First-principles data

| Crystal | Space group | Functional | Result |
|---|---|---|---|
| La-Y-Sc compound LaY₅Sc₂ | Pbam, no. 55 | r2SCAN | Sc 3d PDOS per atom integrated over occupied states 1.6; scandium 3d band centre (filled states only, Fermi level at zero) -0.77 eV |
| MgGa₂Br₂Cl₆ | P3̄, no. 147 | r²SCAN+rVV10 | Ga 4s PDOS per atom integrated over occupied states 0.9; centre of gravity of the occupied Ga 4s states with respect to the top of the valence band -8.26 eV; Ga 4p PDOS per atom integrated over occupied states 1.5; Br 4p PDOS per atom integrated over occupied states 5.3; centre of gravity of the occupied Br 4p states with respect to the top of the valence band -0.94 eV; Cl 3p PDOS per atom integrated over occupied states 5.5 |
| Ba-Zn-In compound Ba₅Zn₅In | P6̄m2, no. 187 | r2SCAN | Ba 5p PDOS per atom integrated over occupied states 6.0; barium 5p band centre (filled states only, Fermi level at zero) -14.27 eV; Zn 3d PDOS per atom integrated over occupied states 10; zinc 3d band centre (filled states only, Fermi level at zero) -7.22 eV; In 5s PDOS per atom integrated over occupied states 1.7; indium 5s band centre (filled states only, Fermi level at zero) -4.73 eV |
| La-Zr compound La₇Zr | Fm3̄m, no. 225 | r2SCAN | La 5d PDOS per atom integrated over occupied states 2.4; lanthanum 5d band centre (filled states only, Fermi level at zero) -0.96 eV; La 4f PDOS per atom integrated over occupied states 0.1; lanthanum 4f band centre (filled states only, Fermi level at zero) -0.60 eV; Zr 4d PDOS per atom integrated over occupied states 2.7; zirconium 4d band centre (filled states only, Fermi level at zero) -0.86 eV |
| Rh₃PdGe₂ (rhodium palladium germanide) | Pmc2₁, no. 26 | r2SCAN | Ge 4p PDOS per atom integrated over occupied states 2.6; germanium 4p band centre (filled states only, Fermi level at zero) -4.45 eV |
| Ti₂AsTe₆ | C2/m, no. 12 | r²SCAN+rVV10 | Te 5s PDOS per atom integrated over occupied states 1.9; tellurium 5s band centre (filled states only, Fermi level at zero) -10.88 eV; Te 5p PDOS per atom integrated over occupied states 4.3; tellurium 5p band centre (filled states only, Fermi level at zero) -2.47 eV |
| AmZnSbO | P4/nmm, no. 129 | r2SCAN | Am 6d PDOS per atom integrated over occupied states 1.4; americium 6d band centre (filled states only, Fermi level at zero) -4.45 eV; Am 5f PDOS per atom integrated over occupied states 6.4; americium 5f band centre (filled states only, Fermi level at zero) -0.85 eV; Zn 3d PDOS per atom integrated over occupied states 10; zinc 3d band centre (filled states only, Fermi level at zero) -7.68 eV |
| Y₃NiSn₃Ge₂ (yttrium nickel tin germanide) | P6̄2m, no. 189 | r2SCAN | Sn 5p PDOS per atom integrated over occupied states 2.7; tin 5p band centre (filled states only, Fermi level at zero) -3.63 eV; Ge 4s PDOS per atom integrated over occupied states 1.4; germanium 4s band centre (filled states only, Fermi level at zero) -8.71 eV; Ge 4p PDOS per atom integrated over occupied states 3.0; germanium 4p band centre (filled states only, Fermi level at zero) -2.99 eV |
| CsCuThSe₃ (cesium copper thorium selenide) | Cmcm, no. 63 | r²SCAN+rVV10 | Cs 5p PDOS per atom integrated over occupied states 6.0; centre of gravity of the occupied Cs 5p states with respect to the top of the valence band -8.18 eV; Cu 3d PDOS per atom integrated over occupied states 9.8; centre of gravity of the occupied Cu 3d states with respect to the top of the valence band -1.53 eV; Th 6d PDOS per atom integrated over occupied states 2.4; Th 5f PDOS per atom integrated over occupied states 0.7 |
| Ni5InSb | P4/mmm | r2SCAN | Sb 5s PDOS per atom integrated over occupied states 1.6; antimony 5s band centre (filled states only, Fermi level at zero) -10.46 eV; Sb 5p PDOS per atom integrated over occupied states 3.7; antimony 5p band centre (filled states only, Fermi level at zero) -4.23 eV |
| BaCaAg2In2 | P-3m1 | r2SCAN | In 5p PDOS per atom integrated over occupied states 2.9; indium 5p band centre (filled states only, Fermi level at zero) -1.56 eV |
| anti-K2NiF4-type Ca₄P₂O | - | r2SCAN | P 3p PDOS per atom integrated over occupied states 5.0; centre of gravity of the occupied P 3p states with respect to the top of the valence band -1.22 eV; O 2p PDOS per atom integrated over occupied states 5.4; centre of gravity of the occupied O 2p states with respect to the top of the valence band -3.69 eV |
| Sr₂AgZrSe₅ (strontium silver zirconium selenide) | Cmc2₁, no. 36 | r²SCAN+rVV10 | Ag 4d PDOS per atom integrated over occupied states 9.7; silver 4d band centre (filled states only, Fermi level at zero) -4.13 eV; Zr 4d PDOS per atom integrated over occupied states 2.6; Se 4p PDOS per atom integrated over occupied states 4.9; selenium 4p band centre (filled states only, Fermi level at zero) -2.26 eV |
| TiPTe | Immm | r2SCAN | Te 5p PDOS per atom integrated over occupied states 4.3; tellurium 5p band centre (filled states only, Fermi level at zero) -3.12 eV |
| Pd-In-Al compound Pd₂InAl | P4/mmm, no. 123 | r2SCAN | Pd 4d PDOS per atom integrated over occupied states 9.4; palladium 4d band centre (filled states only, Fermi level at zero) -3.68 eV; In 5s PDOS per atom integrated over occupied states 1.0; indium 5s band centre (filled states only, Fermi level at zero) -6.77 eV; In 5p PDOS per atom integrated over occupied states 2.1; indium 5p band centre (filled states only, Fermi level at zero) -3.93 eV |
| Mg-Zr-Pt compound Mg₂ZrPt₃ | P4/mmm, no. 123 | r2SCAN | Zr 4d PDOS per atom integrated over occupied states 3.1; zirconium 4d band centre (filled states only, Fermi level at zero) -2.85 eV; Pt 5d PDOS per atom integrated over occupied states 9.2; platinum 5d band centre (filled states only, Fermi level at zero) -3.67 eV |